Simulation summary

compound  symmetry  theory  ΔH_mix relative to YbNi2Si2 (I4/mmm) and YbCo2Si2 (I4/mmm) [meV per atom]
Yb2Co3NiSi4  C222, #21  PBEsol  6.727